{"compound": "GaIn7S4Se4", "space_group": "P1", "system": "Te replacing Se (site 1 of 4), substitution level 1/8", "method": "r2SCAN+D3(BJ)", "unit-cell parameter a [Å]": 3.919, "unit-cell edge length b [Å]": 6.801, "lattice parameter c [Å]": 17.29, "mean dopant-site bond length (CN = 3) [Å]": 2.785, "change in cell volume per atom [%]": 1.938}